DFT results

Calculations on a neutral N vacancy (site 2 of 2) in Ca3CrN3 (space group Cmcm) (28-atom cell) with HSE yield a density of states within about 0.4 eV of the Fermi energy of 0.044 states/eV per atom, a spin polarization P close to the Fermi level of -76.91 % and a net spin magnetic moment per cell of 5 μB.
Calculations on a neutral Cu vacancy defect (Va(Cu)) in A-site-ordered perovskite YV₄Cu₃O₁₂ (40-atom cell) with BEEF-vdW yield a density of states within about 0.4 eV of the Fermi energy of 0.365 states/eV per atom, a spin polarization P close to the Fermi level of 52.39 %, a net spin magnetic moment per cell of 2.713 μB and a maximum site-projected spin moment of 0.649 μB.
With GGA-PBEsol, we obtain for substitutional Au on the Si site (AuSi) (4-fold site) in Pt₂Si₃ (space group #194) (1 in 18) a density of states within about 0.4 eV of the Fermi energy of 0.273 states/eV per atom.
With r²SCAN, we obtain for a neutral Ti-on-Mn antisite (TiMn) in Ti₃MnRh₂ (space group #123) (24-atom cell) a density of states within about 0.4 eV of the Fermi energy of 0.781 states/eV per atom.
Calculations on Ta3NbRu4 (space group P4/mmm) with HSE yield a density of states within about 0.4 eV of the Fermi energy of 0.595 states/eV per atom.
Calculations on Nb3Cr3C (space group Fd-3m) with v2-sregTM (remark: doubtful: the average over energy may be far from the value at the Fermi level itself, and can even change the other way) yield a density of states within about 0.4 eV of the Fermi energy of 0.772 states/eV per atom.
With PBEsol+SOC, we obtain for D022 NbPd₃ a density of states within about 0.4 eV of the Fermi energy of 0.517 states/eV per atom.
Calculations on Pt5Ge (space group C2/m) with r²SCAN yield a density of states within about 0.4 eV of the Fermi energy of 0.726 states/eV per atom.
Calculations on a neutral Al-on-Cu antisite (AlCu) in theta-Al₂Cu (space group #140) (24-atom cell) with AM05 yield a density of states within about 0.4 eV of the Fermi energy of 0.310 states/eV per atom.
With r²SCAN+rVV10, we obtain for Bi substituting for V (site 1 of 3) in HfV3O8 (space group Pmmm) (1 in 9) a density of states within about 0.4 eV of the Fermi energy of 0.280 states/eV per atom, a spin polarization P close to the Fermi level of 97.13 %, a net spin magnetic moment per cell of 7 μB and a maximum site-projected spin moment of 1.069 μB.
With r²SCAN+D3(BJ)-ATM, we obtain for substitutional Zn on the In site (ZnIn) in Zr₄InN₂ (space group #63) (1 in 4) a density of states within about 0.4 eV of the Fermi energy of 0.362 states/eV per atom.
With GGA-PBEsol, we obtain for a neutral In-on-Au antisite (InAu) in NiAuIn₄ (space group #123) (24-atom cell) a density of states within about 0.4 eV of the Fermi energy of 0.366 states/eV per atom.
Calculations on Ti₅Nb₂Au (space group #139) with r²SCAN+SOC yield a density of states within about 0.4 eV of the Fermi energy of 1.413 states/eV per atom.
With HSE, we obtain for substitutional N on the O site (NO) (next to 2 Ir) in Ba₃CaIr₂O₉ (space group #164) (11.1% N) a density of states within about 0.4 eV of the Fermi energy of 0.084 states/eV per atom, a spin polarization P close to the Fermi level of -96.19 %, a net spin magnetic moment per cell of 1 μB and a maximum site-projected spin moment of 0.221 μB.
Calculations on substitutional Bi on the Sn site (BiSn) in La₆Sn₂NO (space group #225) (1 in 8) with HSE yield a density of states within about 0.4 eV of the Fermi energy of 0.615 states/eV per atom.
With rVV10, we obtain for ZrIBr₂ (space group #38) a density of states within about 0.4 eV of the Fermi energy of 0.622 states/eV per atom.